Computed values

We ran r2SCAN meta-GGA on NdCuO$_2$ (R-3m, #166) and found that its ρ is 5.78 g cm⁻³ and its formation energy with respect to competing phases is 38 meV per atom.

We ran r2SCAN meta-GGA on CaBiO$_3$ (R3, #146) and found that its formation enthalpy is -2.00 eV atom⁻¹.

We ran HSE06 hybrid DFT on Ca$_2$BiScO$_6$ (P2$_1$/c, #14) and found that its lattice thermal conductivity κ$_a$ at room temperature (Boltzmann transport, HSE06 hybrid functional) is 3.95 W/(m K), its κ$_{lat}$ along the b axis at room temperature from the phonon Boltzmann equation in HSE06 is 3.86 W/(m K), its BTE-predicted c-direction phonon thermal conductivity κ$_{ph}$ at room temperature in HSE06 is 4.21 W/(m K), its phonon MFP at 50% of cumulative κ$_L$ at room temperature from the HSE06 Boltzmann transport equation is 39.2 nm, its mean phonon thermal conductivity κ$_{ph}$ at room temperature for isotopically pure material (Boltzmann transport, HSE06) is 4.09 W/(m K) and its four-phonon scattering fraction for heat-carrying phonons at room temperature (BTE, HSE06) is 12.8 %.

When MgTiIn$_2$ (P4/mmm, #123) is calculated with r2SCAN meta-GGA, the largest local moment is 1.23 Bohr magnetons, the volume magnetization μ$_{0M}$ is 0.00 T, the spin polarization ratio at the Fermi energy (absolute value) is 0.00 % and the E(lowest non-FM order) − E(FM) is -55 meV per magnetic atom.

We ran r2SCAN meta-GGA on LuZnSn (P6$_3$/mmc, #194) and found that its r2SCAN electron-phonon resistivity at room temperature in the lowest-resistivity direction is 19.07 micro-ohm cm, its ρ$_{max}$/ρ$_{min}$ over crystal directions in r2SCAN is 2.36, its ρ$_{ph}$(77 K) from Ziman's formula with r2SCAN is 4.45 micro-ohm cm, its temperature coefficient of the phonon-limited resistivity at room temperature in r2SCAN is 0.350 % per K, its r2SCAN Drude scattering time τ at room temperature is 30.4 fs and its plasma energy ħω_p (r2SCAN) is 2.61 eV.

We ran Eliashberg theory (on r²SCAN's linear response, with PBEsol's spin-orbit correction) on MgPt$_8$ (I4/mmm, #139) and found that its λ × mean-squared phonon energy from r2SCAN (SOC correction included, if any) is 82 meV² and its Allen-Dynes logarithmic average frequency ω$_{ln}$ (r2SCAN, any SOC correction included) is 12.5 meV.

We ran r2SCAN meta-GGA on scheelite-type PbMoO$_4$ and found that its r2SCAN Boltzmann-transport lattice thermal conductivity κ$_l$ along the best-conducting direction at room temperature is 1.40 W/(m K).

When the (211) facet of B2 ScPd is calculated with r2SCAN meta-GGA, the γ$_{surf}$ is 1.45 J m-2.

We ran r2SCAN meta-GGA on Y$_2$ReC$_2$ (Pnma, #62) and found that its spin polarization of the current (negative for minority spin) is 0.00 %, its ω$_p$,min over all directions is 2.21 eV, its free-carrier plasma frequency along the direction where it is highest is 2.88 eV, its bulk resistivity times mean free path, ρ$_{0λ}$ is 26.6 10⁻¹⁶ Ω m², its resistivity × electron MFP, best axis is 20.7 10⁻¹⁶ Ω m² and its resistivity scaling figure of merit ρ$_0$ × λ (worst axis) is 34.4 10⁻¹⁶ Ω m².

We ran r2SCAN meta-GGA on Er1 Fe6 Ge2 Sn4 (P6/mmm) (remark: 4f moments left out) and found that its largest local moment is 2.71 Bohr magnetons, its volume magnetization μ$_{0M}$ is 0.00 T, its spin polarization ratio at the Fermi energy (absolute value) is 0.00 % and its E(lowest non-FM order) − E(FM) is -17 meV per magnetic atom.

We ran r2SCAN meta-GGA on TaMo$_3$ (Pm-3n, #223) and found that its spin polarization of the current (negative for minority spin) is 0.00 %, its ω$_p$,min over all directions is 3.92 eV, its free-carrier plasma frequency along the direction where it is highest is 3.92 eV, its bulk resistivity times mean free path, ρ$_{0λ}$ is 12.4 10⁻¹⁶ Ω m², its resistivity × electron MFP, best axis is 12.4 10⁻¹⁶ Ω m² and its resistivity scaling figure of merit ρ$_0$ × λ (worst axis) is 12.4 10⁻¹⁶ Ω m².

We ran r²SCAN+rVV10 on SrGeOSe$_2$ (P2$_1$2$_1$2$_1$, #19) and found that its bulk modulus B is 27 GPa.

We ran r2SCAN meta-GGA on BiReO$_4$ (Cmcm, #63) and found that its theoretical energy gap is 0.00 eV.

We ran Boltzmann equation in r²SCAN, with S's mass set to 127.6 on CuIn3P2S2 (P-4m2) (temperature: 300, mass of: S, mass: 127.6) and found that its wave-like tunneling fraction of the lattice thermal conductivity at room temperature from the Boltzmann transport equation in r2SCAN with the mass of one element altered is 1.43 %, its four-phonon scattering fraction for heat-carrying modes at room temperature from the Boltzmann transport equation with r2SCAN and an altered atomic mass for one element is 17.6 %, its phonon MFP at 50% κ$_L$ accumulation at room temperature from the r2SCAN BTE with the atomic mass of one element modified is 66.2 nm, its BTE-calculated LTC along the a axis at room temperature using r2SCAN with one element assigned a different mass is 6.72 W/(m K), its b-direction κ$_{ph}$ at room temperature from the Peierls–Boltzmann equation at the r²SCAN level, with one element assigned a different atomic mass is 6.72 W/(m K) and its κ$_L$ along c at room temperature (r2SCAN BTE, mass of one atomic species changed) is 4.21 W/(m K).

We ran the Wannier-Mott model (on r²SCAN's masses and permittivity) on Sc$_2$GeTe$_4$ (R-3m, #166) (remark: by the Wannier-Mott model) and found that its theoretical E$_b$ of the optical-gap exciton is 0.03 eV.

We ran HSE06 hybrid DFT on MgHfN$_2$ (I4$_1$/amd, #141) and found that its theoretical E$_g$^dir is 1.78 eV.

We ran r2SCAN meta-GGA on CaMnSe$_2$ (P-4m2, #115) and found that its total magnetic moment per atom is 0.00 μB/atom.

When MgSn(BO$_3$)$_2$ (R-3, #148) is calculated with HSE06 hybrid DFT, the theoretical E$_g$^dir is 5.93 eV and the theoretical SOC-corrected band gap is 5.84 eV.

When NiAsO$_3$ (R3, #146) is calculated with r²SCAN+U, the total magnetic moment per atom is 0.00 μB/atom.

We ran r²SCAN+U on Cu$_6$Mn$_9$O$_{20}$ (Cm, #8) and found that its ρ is 5.40 g cm⁻³ and its formation energy with respect to competing phases is 25 meV per atom.

We ran r2SCAN meta-GGA on PrTl$_2$ (Cmmm, #65) and found that its ρ is 10.54 g cm⁻³, its formation energy with respect to competing phases is 34 meV per atom and its D(E$_F$) is 0.55 per eV per atom.

When SnSb$_2$O$_5$ (Pnma, #62) is calculated with HSE06 hybrid DFT, the theoretical energy gap is 2.29 eV.

When LuHgIn (P63mc) is calculated with GGA-PBEsol, the total magnetic moment per atom is 0.00 μB/atom.

When ScInS$_3$ (I4$_1$/amd, #141) is calculated with r²SCAN+rVV10, harmonic, the lowest Γ-point optical phonon frequency (r2SCAN, negative if imaginary) is 41 cm^-1, the r2SCAN maximum zone-center phonon frequency without the nonanalytic correction is 383 cm^-1, the ω$_{min}$ at cell-doubling q-points (r2SCAN, negative if imaginary) is 28 cm^-1, the phonon ω$_{min}$ (r2SCAN, negative if imaginary, else 0) is 0 cm^-1, the highest frequency in the r²SCAN phonon dispersion is 392 cm^-1 and the average phonon frequency (r2SCAN) is 210 cm^-1.

We ran strained cells' levels (r²SCAN, without spin-orbit coupling) on CuCd$_2$GaTe$_4$ (I-42m, #121) and found that its deformation potential constant for holes is 1.9 eV.

We ran r²SCANh on alpha-SrTa$_2$O$_6$ and found that its total magnetic moment per atom is 0.00 μB/atom.

When Pt$_7$Sb (Fm-3m, #225) is calculated with isotropic Eliashberg theory in r²SCAN, the isotropic Eliashberg T$_c$ is 1.7 K.

When CaNb$_2$O$_4$ (Pbcm, #57) is calculated with HSE06 hybrid DFT, the total magnetic moment per atom is 0.00 μB/atom.

When BiSe$_2$ (C2/m, #12) is calculated with rev-vdW-DF2, the theoretical energy gap is 0.59 eV.

Measurements on LiTaO3 (R3c) find a thermal conductivity of 4.04 W/(m K) (congruent, 48.5% Li/(Li+Ta), bulk). We ran Boltzmann equation in r²SCAN on LiNbO3-type LiTaO$_3$ and found that its ratio of coherence conductivity κ$_c$ to total lattice thermal conductivity κ$_L$ at room temperature (BTE with the r2SCAN functional) is 6.26 %, its ratio of the largest to the smallest principal lattice thermal conductivity at room temperature calculated with r2SCAN is 1.39, its smallest principal value of the lattice thermal conductivity tensor at room temperature calculated with the r²SCAN functional is 5.95 W/(m K), its mean phonon Γ/ω (r2SCAN, 300 K) is 2.6 % and its BTE-calculated mean phonon thermal conductivity κ$_{ph}$ at room temperature using the r²SCAN functional is 6.73 W/(m K).

When the (110) facet of LaHfPd$_6$ (Fm-3m, #225) is calculated with r2SCAN meta-GGA, the work function is 3.60 eV.

We ran r²SCAN, quasi-harmonic to first order on Sr$_2$VO$_4$ (I4/mmm, #139) and found that its mean linear thermal expansion coefficient at room temperature from r2SCAN is 12.6 ppm/°C, its average linear thermal expansion coefficient from 300 to 1000 K calculated with r2SCAN is 14.0 ppm/°C, its r2SCAN Grüneisen parameter γ at room temperature is 1.96 and its r2SCAN thermal pressure coefficient at room temperature is 5.17 MPa/K.